DFT results

At the rev-vdW-DF2 level, the SiCl(CH₃)₂ adsorbate on Cu(111) shows a shortest Si-Cu distance (adsorbate Si, surface Cu) of 2.48 Å, a shortest Cl-Cu distance (adsorbate Cl, surface Cu) of 2.57 Å, a C–Si bond distance in the adsorbate of 1.89 Å and a Si–Cl bond distance in the adsorbate of 2.19 Å.